Calculated properties

RPBE//rev-vdW-DF2 gives the reaction Ir(C2H4)(Cp)* → Ir(C2H4)* + (Cp)* on Ir(100) (remark: this method puts whole depositions too far uphill; an adsorbate's ring lies on the surface, and has nearly left its metal) a reaction energy (each species adsorbed separately) of -0.89 eV.
optB88-vdW//rev-vdW-DF2 gives the reaction NH* → H* + N* on Al/Cu-terminated θ-CuAl2(101) (remark: not checked against measurements; the surface itself rearranges) a reaction energy (each species adsorbed separately) of -0.08 eV.